Calculated properties

Within GGA-PBEsol, Ca2Pt3Si (R-3m) is found to have a bulk modulus of 138 GPa.

WRu3Si4 (R3) was studied in HSE, where its bulk modulus equals 239 GPa.

Nb4B2SnS (P-6m2) was studied in PET-OMat-S (machine-learned potential), where its bulk modulus equals 157 GPa.

Within GGA-PBEsol, ZrAuGa (C2/m) is found to have a bulk modulus of 143 GPa.

Sc5Pd (C2/m) was studied in GGA-PBEsol, where its bulk modulus equals 66 GPa.

Li2LuBiTe4 (P2/m) was studied in GGA-PBEsol, where its bulk modulus equals 35 GPa.

Sr3CaAg8 (Cm) was studied in GGA-PBEsol, where its bulk modulus equals 52 GPa.

RbKAlF5 (Pmmm) was studied in SevenNet-0 (machine-learned potential), where its bulk modulus equals 26 GPa.

HfVS2Se2 (C2/m) was studied in rVV10, where its bulk modulus equals 40 GPa.

Within SevenNet-l3i5 (machine-learned potential), WPt2Cu (P4/mmm) (remark: doubtful: it relaxed to a cell whose proportions differ from the given one's by over 8%) is found to have a bulk modulus of 219 GPa.

Within GGA-PBEsol, CaLaN4 (C2) is found to have a bulk modulus of 85 GPa.

Ca4La4IrRu (I4/mmm) was studied in PET-OMAD-S (machine-learned potential), where its bulk modulus equals 39 GPa.